Simulation summary

## Ba3HfTi2O9 in #38, biaxially strained by -2.25% in the (010) plane
PET-OMat-S (machine-learned potential) results
energy relative to the unstrained cell: 13.44 meV/atom
mean in-plane stress, positive in tension: -7.154 GPa

## Y5ScSb6 in #12, biaxially strained by -0.75% in the (001) plane
PET-OMat-S (machine-learned potential) results
energy relative to the unstrained cell: 0.835 meV/atom
mean in-plane stress, positive in tension: -0.614 GPa

## Pd4CuIn5 in #156, biaxially strained by +2% in the (0001) plane
PET-MAD-S 1.6 (machine-learned potential) results
energy relative to the unstrained cell: 2.357 meV/atom
mean in-plane stress, positive in tension: 0.935 GPa

## moganite (SiO2) in C2/c, +3% uniaxial strain along [100], other dimensions held
non-SCC DFTB (tight binding) results
energy relative to the unstrained cell: 2.289 meV/atom
uniaxial stress, positive in tension: 2.065 GPa

## La2NiGa10 in #139, +3% biaxial (100) strain at constant perpendicular cell length
r2SCAN results
remark: doubtful
energy relative to the unstrained cell: 16.05 meV/atom

## Ni3Au4 in #139, +1.2% axial strain in the [100] direction
PET-OMat-S (machine-learned potential) results
energy relative to the unstrained cell: 0.244 meV/atom
uniaxial stress, positive in tension: 0.402 GPa

## CdGaSbS in #160, +3% biaxial (11-20) strain at constant perpendicular cell length
SevenNet-l3i5+D3(BJ) (machine-learned potential) results
energy relative to the unstrained cell: 14.36 meV/atom
mean in-plane stress, positive in tension: 2.693 GPa

## PbCd2ZnSe4 in #8, +1.6% biaxial (010) strain at constant perpendicular cell length
r2SCAN results
energy relative to the unstrained cell: 4.049 meV/atom
mean in-plane stress, positive in tension: 1.504 GPa

## Cu2HgSnTe4 in I-42m, +3% biaxial strain in the (100) plane
optPBE-vdW results
energy relative to the unstrained cell: 7.506 meV/atom
mean in-plane stress, positive in tension: 1.243 GPa

## NbAs in #109, [100]–[001] shear strain: +0.75%
r2SCAN results
energy relative to the unstrained cell: 0.247 meV/atom
shear stress: 0.598 GPa

## CaIrO3-type MgGeO3, biaxially strained by +0.5% in the (001) plane
PET-OMAD-S (machine-learned potential) results
energy relative to the unstrained cell: 0.581 meV/atom
mean in-plane stress, positive in tension: 2.003 GPa

## Fe6PtPd in #225, +0.5% axial strain in the [001] direction
MACE-MPA-0 (machine-learned potential) results
energy relative to the unstrained cell: 0.036 meV/atom
uniaxial stress, positive in tension: 0.202 GPa

## Sc2S3 in #70, -1.6% axial strain in the [001] direction
SevenNet-l3i5 (machine-learned potential) results
energy relative to the unstrained cell: 1.675 meV/atom
uniaxial stress, positive in tension: -1.568 GPa

## Cu4AlInS6 in Cm, -2% uniaxial strain along [001]
CHGNet 0.3.0 (machine-learned potential) results
energy relative to the unstrained cell: 1.009 meV/atom
uniaxial stress, positive in tension: -0.750 GPa

## GeS2 in P42/nmc, +3% uniaxial strain along [001], other dimensions held
r2SCAN+D3(BJ) results
energy relative to the unstrained cell: 1.508 meV/atom
uniaxial stress, positive in tension: 0.676 GPa

## wolframite InTaO4 in P2/c, -2% uniaxial strain along [100]
LAK results
energy relative to the unstrained cell: 2.518 meV/atom
uniaxial stress, positive in tension: -2.936 GPa

## Ti6MoFe in #139, +0.75% axial strain in the [001] direction
EAM (force field) results
energy relative to the unstrained cell: 0.082 meV/atom
uniaxial stress, positive in tension: 0.198 GPa

## Ni5CuGa4 in P4/mmm, -2.4% biaxial strain in the (001) plane
r2SCAN results
remark: doubtful
energy relative to the unstrained cell: 3.387 meV/atom

## MgLa3N in Pmmm, -2% biaxial strain in the (010) plane
PET-OMat-S (machine-learned potential) results
energy relative to the unstrained cell: 5.381 meV/atom
mean in-plane stress, positive in tension: -1.519 GPa

## graphite (C) in #194, +0.75% axial strain in the [1-100] direction
rVV10 results
energy relative to the unstrained cell: 1.509 meV/atom
uniaxial stress, positive in tension: 7.490 GPa

## chalcopyrite AgAlS2, [110]–[001] shear strain: +3%
r2SCAN results
energy relative to the unstrained cell: 1.451 meV/atom
shear stress: 0.740 GPa

## La3BiSe2 in #164, biaxially strained by +1.5% in the (0001) plane
PET-OMAD-S (machine-learned potential) results
energy relative to the unstrained cell: 2.112 meV/atom
mean in-plane stress, positive in tension: 0.685 GPa

## Ni3Ti-type TiPt3, [0001]–[11-20] shear strain: +3.38%
MEAM (force field) results
energy relative to the unstrained cell: 3.952 meV/atom
shear stress: 2.433 GPa

## Ba2Si3O8 in P21, -1.5% biaxial strain in the (001) plane
PET-OMAD-S (machine-learned potential) results
energy relative to the unstrained cell: 2.190 meV/atom
mean in-plane stress, positive in tension: -1.522 GPa

## MoPd4 in #87, biaxially strained by +2% in the (001) plane
MEAM (force field) results
energy relative to the unstrained cell: 5.567 meV/atom
mean in-plane stress, positive in tension: 2.819 GPa

## YCu2Sn2 in P4/nmm, +2% biaxial strain in the (001) plane, other dimensions held
r2SCAN+D3(BJ)-ATM results
energy relative to the unstrained cell: 9.716 meV/atom
mean in-plane stress, positive in tension: 3.726 GPa

## Rh7Al in Fm-3m, -2.25% biaxial strain in the (001) plane
PET-MAD-S 1.6 (machine-learned potential) results
energy relative to the unstrained cell: 17.67 meV/atom
mean in-plane stress, positive in tension: -9.720 GPa

## Sb2O3 in #56, -1.5% axial strain in the [001] direction
PET-MAD-S 1.6 (machine-learned potential) results
energy relative to the unstrained cell: 1.120 meV/atom
uniaxial stress, positive in tension: -1.420 GPa

## CoCu6Al7 in #10, biaxially strained by -0.75% in the (001) plane
PBEsol results
energy relative to the unstrained cell: 0.757 meV/atom
mean in-plane stress, positive in tension: -1.445 GPa

## B20 CoSi in P213, -3% biaxial strain in the (110) plane
MACE-MPA-0 (machine-learned potential) results
energy relative to the unstrained cell: 30.64 meV/atom
mean in-plane stress, positive in tension: -15.66 GPa

## Fe5Pt2PdNi2 in #123, +2.4% biaxial (100) strain at constant perpendicular cell length
PBEsol results
remark: doubtful
energy relative to the unstrained cell: 20.94 meV/atom

## NaScS2 in R-3m, -3% uniaxial strain along [11-20]
optPBE-vdW results
energy relative to the unstrained cell: 6.489 meV/atom
uniaxial stress, positive in tension: -3.315 GPa